ordered PbSnS1.5Te0.5 in Pmmm, orthorhombic was studied in LDA, where its maximum zone-centre vibrational frequency of the computational cell equals 221.2 1/cm.
Mg2PbSe3 (magnesium lead selenide) in C2/m, monoclinic was studied in MACE-MPA-0+D3(BJ) (machine-learned potential), where its maximum zone-centre vibrational frequency of the computational cell equals 311.3 1/cm.
GeAs in I4mm, tetragonal was studied in SevenNet-0 (machine-learned potential), where its maximum zone-centre vibrational frequency of the computational cell equals 199.3 1/cm.
Cu2Ga2Se2TeS in C2 was studied in HSE06, where its maximum zone-centre vibrational frequency of the computational cell equals 327.7 1/cm and its enthalpy of mixing ΔH_mix from the I212121 end members CuGaSeTe and CuGaSeS equals 4.879 meV/atom.
Within r2SCAN, NaAgBe2Sb2 (sodium silver beryllium antimonide) in C2/m, monoclinic (remark: doubtful: this method may have relaxed the cell to another structure than the given one) is found to have a maximum zone-centre vibrational frequency of the computational cell of 513.5 1/cm.
Within PET-OMAD-S (machine-learned potential), BaSrPd2Ag in C2 is found to have a maximum zone-centre vibrational frequency of the computational cell of 161.4 1/cm and an enthalpy of mixing ΔH_mix from the Immm end members Sr2Pd2Ag and Ba2Pd2Ag of 8.430 meV/atom.
Within PBEsol, Ba6ZrO8 (barium zirconium oxide) in Fm-3m, cubic is found to have a maximum zone-centre vibrational frequency of the computational cell of 538.4 1/cm.
Within PBEsol, Cu2InBS4 in I-4, tetragonal is found to have a maximum zone-centre vibrational frequency of the computational cell of 595.1 1/cm and an enthalpy of mixing ΔH_mix from the I-42d end members CuInS2 and CuBS2 of 27.18 meV/atom.
Within HSE06, Cd2PbZnSe4 in I-42m is found to have a maximum zone-centre vibrational frequency of the computational cell of 191.9 1/cm.
Within r2SCAN+D3(BJ), GaAt3 in C2/m, monoclinic is found to have a maximum zone-centre vibrational frequency of the computational cell of 171.9 1/cm.
Cu2TeI3Br3 in P1, triclinic was studied in r2SCAN+D3(BJ), where its maximum zone-centre vibrational frequency of the computational cell equals 204.2 1/cm and its enthalpy of mixing ΔH_mix from the R-3 end members Cu2TeBr6 and Cu2TeI6 equals 4.619 meV/atom.
Within PBEsol, ordered Al0.5Ga0.5P0.75As0.25 in Fmm2, orthorhombic is found to have a maximum zone-centre vibrational frequency of the computational cell of 431.9 1/cm.
NaAg2AuS2 (sodium silver gold sulfide) in C2/m, monoclinic was studied in HSE06, where its maximum zone-centre vibrational frequency of the computational cell equals 346.7 1/cm.
RaSe2 in C2/c (on the lattice of RaS2) was studied in r2SCAN, where its maximum zone-centre vibrational frequency of the computational cell equals 248.5 1/cm.
InAlBP3 in Cm was studied in r2SCAN, where its maximum zone-centre vibrational frequency of the computational cell equals 686.4 1/cm.
Within PET-MAD-S 1.6+D3(BJ) (machine-learned potential), Sb2SSe2 in C2/m, monoclinic is found to have a maximum zone-centre vibrational frequency of the computational cell of 232.7 1/cm.
Fr2Na3I2Cl3 in Cm, monoclinic was studied in PBEsol, where its maximum zone-centre vibrational frequency of the computational cell equals 213.6 1/cm and its enthalpy of mixing ΔH_mix from the C2/m end members Fr2Na3I5 and Fr2Na3Cl5 equals 15.18 meV/atom.
Within r2SCAN+D3(BJ), cubic CaGeO3 perovskite in Pm-3m, cubic is found to have a maximum zone-centre vibrational frequency of the computational cell of 912.4 1/cm.
MgHf2N (magnesium hafnium nitride) in C2/m, monoclinic was studied in PET-OMAD-S (machine-learned potential), where its maximum zone-centre vibrational frequency of the computational cell equals 522.9 1/cm.
Within r2SCAN+D3(BJ), ordered Zr0.5Ti0.5Se3 in Pm, monoclinic is found to have a maximum zone-centre vibrational frequency of the computational cell of 331.6 1/cm and an enthalpy of mixing ΔH_mix from the P21/m end members ZrSe3 and TiSe3 of 12.78 meV/atom.
Within PBEsol, ZnSiP2 in Cm, monoclinic is found to have a maximum zone-centre vibrational frequency of the computational cell of 509.6 1/cm.
Si3CSn2 in Imm2, orthorhombic was studied in PET-OMat-S (machine-learned potential), where its maximum zone-centre vibrational frequency of the computational cell equals 493.8 1/cm.
HgGaSeI in P3m1, trigonal was studied in HSE06+D3, where its maximum zone-centre vibrational frequency of the computational cell equals 266.8 1/cm.
Cu2ZnGeSe2STe in P1, triclinic was studied in r2SCAN, where its maximum zone-centre vibrational frequency of the computational cell equals 315.9 1/cm and its enthalpy of mixing ΔH_mix from the Cm end members Cu2ZnGeS3Te and Cu2ZnGeSe3Te equals 3.543 meV/atom.
Within HSE06, InAsO4 in Cmmm, orthorhombic is found to have a maximum zone-centre vibrational frequency of the computational cell of 821.6 1/cm.
Within HSE06, MgCd4Se4S in P1 is found to have a maximum zone-centre vibrational frequency of the computational cell of 322.2 1/cm and an enthalpy of mixing ΔH_mix from the I-4 end members MgCd4S5 and MgCd4Se5 of 1.076 meV/atom.
Within PET-MAD-S 1.6 (machine-learned potential), CsK3NaH5 in Cm is found to have a maximum zone-centre vibrational frequency of the computational cell of 793.3 1/cm.
CsKPbF6 (cesium potassium lead fluoride) in P3m1, trigonal was studied in HSE06, where its maximum zone-centre vibrational frequency of the computational cell equals 521.4 1/cm.
Within PET-OMat-S (machine-learned potential), Gd3PdRh5In3 intermetallic in Imm2, orthorhombic is found to have a maximum zone-centre vibrational frequency of the computational cell of 158.7 1/cm.
SrCaTiPtO6 in I-4, tetragonal was studied in r2SCAN, where its maximum zone-centre vibrational frequency of the computational cell equals 804.7 1/cm.
ordered AlSb0.625As0.375 in R3, rhombohedral was studied in PBEsol (remark: doubtful: differences from other cells or methods may come from unequal k-meshes, smearings or other settings), where its maximum zone-centre vibrational frequency of the computational cell equals 325.7 1/cm.
Within r2SCAN, ordered AuSn0.25Ge0.75As in P1, triclinic is found to have a maximum zone-centre vibrational frequency of the computational cell of 255.4 1/cm and an enthalpy of mixing ΔH_mix from the C2 end members AuSnAs and AuGeAs of 7.855 meV/atom.